Calculated properties

Formula, Symmetry, System, Theory, Lattice strain perpendicular to the (0001) planes [%]
Pb4S3Se, R-3m, -3% equibiaxial strain in (0001), PBEsol, 3.237
HfSnSe4, P-3m1, +0.8% biaxial strain in the (0001) plane, PBE+D3(BJ), -0.467